DFT results

We ran hybrid DFT (HSE06) on CsUTiTe5 (Pmma) (+0.8% biaxial strain in the (001) plane) and found that its calculated band gap is 0.00 eV.